First-principles data

- trigonal Be$_{3}$ZnCd$_{2}$Se$_{3}$Te$_{3}$ (#157), (10$\bar{1}$0) surface plane, 18.3 Å thin film: DFT-PBEsol ionisation energy 5.3 eV
- monoclinic ZrSeTe (#8), 2D sheet, 1L: HSE06+D3(BJ) (remark: doubtful: this k-mesh is coarse for a metal) ionisation energy 5.1 eV